Calculations on a Zr atom (bonded to 4 O at 2.20 to 2.29 Å and 1 N at 2.27 Å; bonded to the added N; 2.4 Å into the orthorhombic Hf0.5Zr0.5O2 from the electrode's outer plane that the polarization points towards) at interstitial N (1.4 Å outside the electrode's outer plane that the polarization points towards) in a stack of TiN(111)/o-Hf₀.₅Zr₀.₅O₂/TiN(111) capacitor with r2SCAN ΔSCF (remark: atoms' shifts narrowly missed their lab check; one small model of the interface; the stack's own moments are left out; a final state screened by an electron from the metal, up to 1 eV under the poorly screened one; the oxide's binding energies are probably too high) yield a difference of the Zr 3d binding energy from that of gaseous ZrF4 (the solid's counted from the Fermi level, and the gas's from the vacuum level) of -11.02 eV.